| crystal | system | method | remark | free-surface segregation energy from its most stable form, off the lattice sites beside an empty Co site, in bulk CoSi2 (negative if bound) (solute on the Ru fracture surface) [eV] |
|---|---|---|---|---|
| tungsten substituting for cobalt at the coincidence interface between Si-terminated CoSi2(111) and Ru(0001) | A = 0.86 nm² per solute, coincidence lattice of 7:13 surface meshes, azimuthal rotation 5.2°, Ru strained by 2% and 2% | r2SCAN | not checked against measurements; an idealized interface, with no sites tried inside the Ru; the conductor would break within itself first | 0.17 |